crystal  theory  remark  reaction energy relative to isolated adsorbed species, without coadsorbate interactions [eV]
decomposition of surface-bound CH₂CH to surface-bound CH₂C and hydrogen adatom on Ru(0001)  optB88-vdW//rev-vdW-DF2  not checked against measurements  -0.50